DFT results

DFT (r2SCAN) gives monoclinic ordered Cs1.5Rb0.5TlInTe2 (space group Pm, no. 6) an average distance between Cs and its 6 nearest neighbours of 3.845 Å and an average distance between Rb and its 6 nearest neighbours of 3.711 Å.
hybrid DFT (HSE06) predicts that monoclinic Au2RbCs3HCl (space group Pm, no. 6) has an average distance between Cs and its 6 nearest neighbours of 3.547 Å and an average distance between Rb and its 6 nearest neighbours of 3.472 Å.